Relaxed structures from a DFT study of Ni on Si's site at the C core of the Lomer edge dislocation in SiC (F-43m)

They can include metastable forms and reference structures, such as a clean host or a free molecule. Learned potentials proposed many of the starting structures, and made any amorphous part.

The defect in the dipole's cell (C280NiSi279, net moment 2 μB), relaxed in r2SCAN:
560
Lattice="15.3561 -15.482 -1.5404 15.3562 15.482 1.5401 0 0 12.3218" pbc="T T T"
Si 15.32 -13.823 0.001
C 13.924 -12.655 0.001
C 16.974 -12.726 0
Si 15.752 -9.398 0
Si 18.831 -9.442 0
Si 12.743 -9.325 -0.001
Si 9.724 -9.235 0.007
C 20.434 -8.351 0
C 14.28 -8.266 0
C 17.317 -8.304 0
C 8.187 -8.217 -0.003
C 11.269 -8.219 -0.002
Si 6.65 -5.168 -0.002
Si 9.725 -5.168 -0.002
Si 12.734 -5.076 -0.001
Si 15.732 -4.99 0
Si 18.822 -4.946 0
Si 21.967 -4.875 0
Si 25.12 -4.875 0
C 8.187 -4.181 -0.001
C 5.179 -4.064 -0.001
C 11.195 -4.064 -0.001
C 14.163 -3.909 -0.001
C 17.215 -3.86 0
C 20.34 -3.786 0
C 26.747 -3.786 0
C 23.544 -3.687 0
Si 7.038 -1.042 0
Si 9.337 -1.042 0
Si 4.179 -0.68 0
Si 12.196 -0.68 0
Si 1.128 -0.585 0
Si 15.247 -0.585 0
Si 18.353 -0.515 0
Si 28.735 -0.515 0
Si 21.552 -0.347 0
Si 25.535 -0.347 0
C 15.07 -14.908 1.541
Si 14.079 -11.566 1.541
Si 17.127 -11.633 1.54
C 18.763 -10.561 1.54
C 15.669 -10.49 1.54
C 12.683 -10.375 1.542
Si 8.188 -7.194 1.536
Si 11.272 -7.192 1.538
Si 14.289 -7.198 1.54
Si 17.327 -7.192 1.54
Si 20.436 -7.202 1.54
Si 23.544 -7.205 1.54
C 6.642 -6.184 1.538
C 9.733 -6.184 1.537
C 12.778 -6.123 1.538
C 15.789 -6.083 1.54
C 18.869 -6.073 1.54
C 21.989 -6.032 1.54
Si 8.187 -3.178 1.539
Si 5.251 -3.021 1.539
Si 11.124 -3.021 1.539
Si 14.04 -2.824 1.54
Si 17.095 -2.759 1.54
Si 20.257 -2.66 1.539
Si 26.83 -2.66 1.539
Si 23.544 -2.529 1.54
C 6.771 -2.052 1.54
C 9.603 -2.052 1.54
C 3.931 -1.762 1.54
C 12.444 -1.762 1.54
C 15.463 -1.672 1.54
C 18.557 -1.611 1.54
C 28.53 -1.611 1.54
C 21.772 -1.47 1.538
C 25.315 -1.47 1.538
Si 6.236 1.433 1.54
Si 10.138 1.433 1.541
Si 3.051 1.595 1.541
Si 13.323 1.595 1.541
Si 16.411 1.659 1.541
Si 19.43 1.754 1.545
Si 27.657 1.754 1.545
Si 22.251 2.117 1.534
Si 24.836 2.117 1.534
C 8.187 2.408 1.54
C 4.783 2.654 1.54
C 11.592 2.654 1.54
C 14.757 2.756 1.541
C 17.807 2.827 1.542
C 20.684 3.047 1.546
C 26.403 3.047 1.546
Si 6.623 5.946 1.54
Si 9.752 5.946 1.54
Si 12.9 6.04 1.54
Si 15.979 6.084 1.541
Si 18.988 6.157 1.539
Si 22.007 6.247 1.547
C 8.187 7.113 1.54
C 11.297 7.131 1.54
C 14.414 7.178 1.541
C 17.451 7.216 1.541
C 20.462 7.263 1.538
Si 18.997 10.406 1.539
Si 12.909 10.536 1.54
Si 15.999 10.492 1.54
C 14.516 11.622 1.54
C 17.568 11.573 1.54
C 23.544 3.356 1.602
Si 15.317 -13.822 3.081
C 13.919 -12.654 3.081
C 16.972 -12.726 3.081
Si 15.751 -9.397 3.081
Si 18.83 -9.442 3.08
Si 12.742 -9.319 3.081
Si 9.735 -9.201 3.087
C 20.434 -8.352 3.08
C 14.28 -8.265 3.081
C 17.317 -8.304 3.08
C 8.187 -8.196 3.082
C 11.276 -8.204 3.082
Si 6.649 -5.167 3.078
Si 9.725 -5.167 3.078
Si 12.735 -5.075 3.079
Si 15.732 -4.99 3.08
Si 18.822 -4.946 3.08
Si 21.967 -4.875 3.08
Si 25.12 -4.875 3.08
C 8.187 -4.181 3.079
C 5.179 -4.063 3.079
C 11.196 -4.063 3.079
C 14.164 -3.909 3.08
C 17.215 -3.86 3.08
C 20.34 -3.786 3.079
C 26.747 -3.786 3.079
C 23.544 -3.687 3.08
Si 7.038 -1.043 3.08
Si 9.337 -1.044 3.081
Si 4.179 -0.681 3.081
Si 12.196 -0.681 3.081
Si 1.128 -0.585 3.081
Si 15.247 -0.585 3.081
Si 18.352 -0.517 3.082
Si 28.736 -0.517 3.082
Si 21.549 -0.354 3.077
Si 25.538 -0.354 3.077
C 5.898 0.374 3.081
C 10.476 0.374 3.081
C 2.801 0.512 3.081
C 13.573 0.512 3.081
C 16.66 0.574 3.081
C 19.756 0.671 3.083
C 27.331 0.671 3.083
C 22.722 1.085 3.074
C 24.365 1.085 3.074
Si 8.187 3.577 3.081
Si 4.91 3.76 3.081
Si 11.465 3.76 3.081
Si 14.604 3.849 3.081
Si 17.653 3.916 3.081
Si 20.603 4.1 3.085
Si 26.484 4.1 3.085
Si 23.544 4.309 3.117
C 6.597 4.783 3.081
C 9.777 4.783 3.081
C 12.968 4.921 3.081
C 16.062 4.992 3.081
C 19.048 5.107 3.082
C 22.005 5.272 3.098
C 25.083 5.272 3.098
Si 11.295 8.28 3.081
Si 14.404 8.29 3.081
Si 17.442 8.284 3.08
Si 20.459 8.29 3.078
C 9.742 9.45 3.08
C 12.862 9.409 3.08
C 15.942 9.399 3.08
C 18.953 9.359 3.078
Si 14.636 12.723 3.08
Si 17.691 12.658 3.08
C 16.268 13.81 3.08
C 15.069 -14.908 4.621
Si 14.077 -11.565 4.621
Si 17.126 -11.633 4.621
C 18.762 -10.561 4.621
C 15.667 -10.49 4.621
C 12.681 -10.374 4.621
Si 8.187 -7.183 4.621
Si 11.277 -7.184 4.621
Si 14.29 -7.196 4.621
Si 17.328 -7.192 4.621
Si 20.436 -7.202 4.621
Si 23.544 -7.205 4.621
C 6.639 -6.178 4.621
C 9.735 -6.178 4.621
C 12.781 -6.118 4.621
C 15.79 -6.082 4.621
C 18.869 -6.072 4.62
C 21.989 -6.032 4.621
Si 8.187 -3.179 4.621
Si 5.251 -3.022 4.621
Si 11.124 -3.022 4.621
Si 14.039 -2.825 4.621
Si 17.095 -2.76 4.621
Si 20.257 -2.662 4.62
Si 26.831 -2.662 4.62
Si 23.544 -2.531 4.62
C 6.772 -2.053 4.621
C 9.603 -2.053 4.621
C 3.931 -1.763 4.621
C 12.444 -1.762 4.621
C 15.462 -1.673 4.621
C 18.557 -1.612 4.621
C 28.53 -1.612 4.621
C 21.772 -1.474 4.619
C 25.316 -1.474 4.619
Si 6.236 1.433 4.621
Si 10.139 1.433 4.621
Si 3.05 1.595 4.621
Si 13.325 1.595 4.621
Si 16.414 1.66 4.621
Si 19.436 1.757 4.622
Si 27.651 1.757 4.622
Si 22.254 2.091 4.622
Si 24.833 2.091 4.622
C 8.187 2.408 4.621
C 4.782 2.654 4.621
C 11.593 2.654 4.621
C 14.759 2.756 4.621
C 17.812 2.828 4.621
C 20.698 3.048 4.623
C 26.389 3.048 4.623
C 23.544 3.326 4.638
Si 6.623 5.946 4.621
Si 9.752 5.946 4.621
Si 12.901 6.04 4.621
Si 15.98 6.085 4.621
Si 18.989 6.163 4.621
Si 21.996 6.281 4.627
C 8.187 7.113 4.621
C 11.297 7.131 4.621
C 14.414 7.178 4.621
C 17.451 7.217 4.621
C 20.455 7.278 4.623
Si 18.996 10.407 4.619
Si 12.909 10.536 4.62
Si 15.998 10.492 4.62
C 14.516 11.622 4.621
C 17.567 11.573 4.62
Si 15.316 -13.822 6.161
C 13.919 -12.654 6.161
C 16.971 -12.726 6.161
Si 15.751 -9.397 6.161
Si 18.83 -9.442 6.161
Si 12.742 -9.319 6.16
Si 9.735 -9.201 6.154
C 20.434 -8.351 6.161
C 14.28 -8.265 6.161
C 17.317 -8.304 6.161
C 8.187 -8.196 6.16
C 11.276 -8.204 6.159
Si 6.649 -5.167 6.163
Si 9.725 -5.167 6.163
Si 12.735 -5.075 6.163
Si 15.732 -4.99 6.161
Si 18.822 -4.946 6.161
Si 21.967 -4.875 6.161
Si 25.12 -4.876 6.161
C 8.187 -4.181 6.162
C 5.179 -4.063 6.162
C 11.196 -4.063 6.162
C 14.164 -3.909 6.162
C 17.215 -3.861 6.161
C 20.34 -3.786 6.161
C 26.747 -3.786 6.161
C 23.544 -3.687 6.161
Si 7.038 -1.043 6.161
Si 9.337 -1.043 6.161
Si 4.178 -0.681 6.161
Si 12.196 -0.68 6.161
Si 1.127 -0.585 6.161
Si 15.248 -0.585 6.161
Si 18.353 -0.516 6.161
Si 28.734 -0.516 6.161
Si 21.55 -0.361 6.161
Si 25.538 -0.361 6.161
C 5.898 0.374 6.161
C 10.476 0.374 6.161
C 2.8 0.512 6.161
C 13.574 0.513 6.161
C 16.662 0.574 6.161
C 19.759 0.672 6.161
C 27.329 0.672 6.161
C 22.724 1.07 6.161
C 24.363 1.07 6.161
Si 8.187 3.577 6.161
Si 4.909 3.76 6.161
Si 11.466 3.76 6.161
Si 14.605 3.849 6.161
Si 17.655 3.917 6.161
Si 20.607 4.101 6.161
Si 26.481 4.101 6.161
Si 23.544 4.297 6.161
C 6.597 4.784 6.161
C 9.778 4.784 6.161
C 12.968 4.921 6.161
C 16.064 4.992 6.161
C 19.05 5.108 6.161
C 22.009 5.273 6.161
C 25.078 5.273 6.161
Si 11.295 8.28 6.161
Si 14.403 8.29 6.161
Si 17.441 8.286 6.161
Si 20.454 8.298 6.161
C 12.862 9.409 6.161
C 15.941 9.4 6.161
C 18.95 9.364 6.161
C 9.742 9.45 6.161
Si 14.636 12.723 6.161
Si 17.691 12.657 6.161
C 16.268 13.809 6.161
C 15.07 -14.908 7.7
Si 14.079 -11.566 7.701
Si 17.127 -11.633 7.701
C 18.763 -10.561 7.701
C 15.669 -10.49 7.701
C 12.683 -10.375 7.7
Si 8.187 -7.194 7.705
Si 11.272 -7.192 7.703
Si 14.289 -7.198 7.702
Si 17.327 -7.192 7.701
Si 20.436 -7.202 7.701
Si 23.544 -7.205 7.701
C 6.642 -6.184 7.704
C 9.733 -6.184 7.704
C 12.778 -6.123 7.703
C 15.789 -6.083 7.701
C 18.869 -6.072 7.701
C 21.989 -6.032 7.701
Si 8.187 -3.178 7.702
Si 5.251 -3.021 7.702
Si 11.124 -3.021 7.702
Si 14.04 -2.824 7.702
Si 17.095 -2.76 7.701
Si 20.257 -2.662 7.702
Si 26.831 -2.662 7.702
Si 23.544 -2.531 7.702
C 6.771 -2.052 7.702
C 9.603 -2.052 7.702
C 3.931 -1.762 7.702
C 12.444 -1.762 7.702
C 15.463 -1.672 7.701
C 18.557 -1.612 7.701
C 28.53 -1.612 7.701
C 21.772 -1.474 7.703
C 25.316 -1.474 7.703
Si 6.235 1.433 7.701
Si 10.139 1.433 7.701
Si 3.05 1.596 7.701
Si 13.325 1.596 7.701
Si 16.415 1.66 7.701
Si 19.436 1.757 7.7
Si 27.651 1.757 7.7
Si 22.254 2.091 7.7
Si 24.833 2.091 7.7
C 8.187 2.408 7.701
C 4.782 2.654 7.701
C 11.593 2.654 7.701
C 14.759 2.756 7.701
C 17.812 2.828 7.701
C 20.698 3.048 7.699
C 26.389 3.048 7.699
C 23.544 3.326 7.684
Si 6.623 5.946 7.701
Si 9.752 5.947 7.701
Si 12.901 6.04 7.701
Si 15.98 6.085 7.701
Si 18.989 6.163 7.701
Si 21.996 6.281 7.695
C 8.187 7.113 7.701
C 11.297 7.131 7.701
C 14.414 7.178 7.701
C 17.451 7.217 7.701
C 20.455 7.278 7.699
Si 18.996 10.407 7.703
Si 12.909 10.536 7.701
Si 15.999 10.492 7.702
C 14.516 11.621 7.701
C 17.567 11.573 7.702
Si 15.32 -13.823 9.24
C 13.924 -12.655 9.24
C 16.974 -12.726 9.241
Si 15.752 -9.398 9.241
Si 18.831 -9.442 9.241
Si 12.743 -9.325 9.243
Si 9.725 -9.235 9.234
C 20.434 -8.351 9.241
C 14.28 -8.266 9.241
C 17.317 -8.304 9.241
C 8.187 -8.217 9.245
C 11.269 -8.219 9.244
Si 6.65 -5.168 9.243
Si 9.725 -5.168 9.243
Si 12.734 -5.076 9.243
Si 15.732 -4.99 9.242
Si 18.822 -4.946 9.242
Si 21.967 -4.875 9.242
Si 25.12 -4.875 9.242
C 8.187 -4.181 9.242
C 5.179 -4.064 9.242
C 11.195 -4.064 9.242
C 14.163 -3.909 9.242
C 17.214 -3.86 9.242
C 20.34 -3.786 9.243
C 26.747 -3.786 9.243
C 23.544 -3.687 9.242
Si 7.038 -1.042 9.241
Si 9.337 -1.042 9.242
Si 4.178 -0.68 9.241
Si 12.196 -0.68 9.241
Si 1.128 -0.585 9.241
Si 15.247 -0.585 9.241
Si 18.352 -0.517 9.24
Si 28.736 -0.517 9.24
Si 21.549 -0.354 9.245
Si 25.538 -0.354 9.245
C 5.898 0.375 9.241
C 10.476 0.375 9.242
C 2.801 0.513 9.241
C 13.573 0.513 9.241
C 16.66 0.574 9.241
C 19.756 0.671 9.239
C 27.331 0.671 9.239
C 22.722 1.085 9.248
C 24.365 1.085 9.248
Si 8.187 3.577 9.241
Si 4.91 3.76 9.241
Si 11.465 3.76 9.242
Si 14.604 3.849 9.241
Si 17.652 3.916 9.241
Si 20.603 4.1 9.237
Si 26.484 4.1 9.237
Si 23.544 4.308 9.205
C 6.597 4.783 9.241
C 9.777 4.784 9.242
C 12.968 4.921 9.241
C 16.062 4.992 9.241
C 19.048 5.107 9.24
C 22.005 5.272 9.224
C 25.083 5.272 9.224
Si 11.295 8.28 9.242
Si 14.404 8.29 9.242
Si 17.442 8.284 9.242
Si 20.459 8.29 9.244
C 12.862 9.409 9.242
C 15.942 9.399 9.242
C 18.953 9.359 9.244
C 9.742 9.45 9.242
Si 14.636 12.723 9.241
Si 17.691 12.658 9.242
C 16.268 13.81 9.241
C 23.544 3.356 10.72
C 15.071 -14.907 10.782
Si 14.092 -11.569 10.782
Si 17.132 -11.633 10.782
C 18.766 -10.561 10.782
C 15.676 -10.49 10.782
C 12.703 -10.38 10.782
Si 8.188 -7.199 10.782
Si 11.27 -7.196 10.782
Si 14.288 -7.199 10.782
Si 17.327 -7.192 10.782
Si 20.436 -7.202 10.782
Si 23.544 -7.205 10.782
C 6.643 -6.186 10.782
C 9.732 -6.186 10.782
C 12.776 -6.125 10.782
C 15.788 -6.083 10.782
C 18.868 -6.073 10.782
C 21.989 -6.032 10.782
Si 8.187 -3.178 10.782
Si 5.251 -3.02 10.782
Si 11.123 -3.02 10.782
Si 14.039 -2.824 10.782
Si 17.095 -2.759 10.782
Si 20.257 -2.66 10.783
Si 26.83 -2.66 10.783
Si 23.544 -2.529 10.782
C 6.771 -2.051 10.782
C 9.603 -2.052 10.782
C 3.931 -1.762 10.782
C 12.444 -1.761 10.782
C 15.462 -1.672 10.782
C 18.557 -1.611 10.782
C 28.53 -1.611 10.782
C 21.772 -1.47 10.784
C 25.315 -1.47 10.784
Si 6.236 1.433 10.782
Si 10.138 1.433 10.782
Si 3.051 1.595 10.782
Si 13.323 1.595 10.782
Si 16.411 1.659 10.781
Si 19.43 1.754 10.777
Si 27.657 1.754 10.777
Si 22.251 2.117 10.788
Si 24.836 2.117 10.788
C 8.187 2.408 10.782
C 4.783 2.654 10.782
C 11.592 2.654 10.782
C 14.757 2.756 10.782
C 17.807 2.827 10.78
C 20.684 3.047 10.776
C 26.403 3.047 10.776
Si 6.623 5.946 10.782
Si 9.752 5.946 10.782
Si 12.9 6.04 10.782
Si 15.979 6.084 10.782
Si 18.988 6.157 10.783
Si 22.007 6.247 10.774
C 8.187 7.113 10.782
C 11.297 7.131 10.782
C 14.414 7.178 10.782
C 17.451 7.216 10.781
C 20.462 7.263 10.784
Si 18.997 10.406 10.783
Si 12.909 10.536 10.782
Si 15.999 10.492 10.782
C 14.516 11.622 10.782
C 17.568 11.573 10.782
C 5.898 0.375 12.322
C 10.476 0.375 12.322
C 2.801 0.513 12.322
C 13.573 0.513 12.322
C 16.66 0.575 12.322
C 19.757 0.675 12.322
C 27.33 0.675 12.322
C 22.723 1.098 12.322
C 24.364 1.098 12.322
Si 8.187 3.577 12.322
Si 4.911 3.76 12.322
Si 11.464 3.76 12.322
Si 14.599 3.849 12.322
Si 17.639 3.913 12.322
Si 20.572 4.074 12.322
Si 26.516 4.074 12.322
Ni 23.544 4.319 12.322
C 6.598 4.783 12.322
C 9.777 4.783 12.322
C 12.965 4.921 12.322
C 16.055 4.991 12.322
C 19.028 5.103 12.322
C 21.934 5.249 12.322
C 25.153 5.249 12.322
Si 11.295 8.28 12.322
Si 14.404 8.29 12.322
Si 17.443 8.283 12.322
Si 20.461 8.286 12.322
C 9.742 9.45 12.322
C 12.863 9.409 12.322
C 15.943 9.398 12.322
C 18.955 9.357 12.322
Si 14.636 12.723 12.322
Si 17.691 12.658 12.322
C 16.268 13.81 12.322
